O in fcc Cu (at the Σ5 (001) twist GB), interstitial, 1.56 solute atoms/nm²; r2SCAN meta-GGA; nearest-neighbor O-Cu distance (shortest) 1.99 angstrom; net Bader charge of the O solute atom -1.13 e; GB expansion along the plane normal, referenced to the clean GB 0.09 angstrom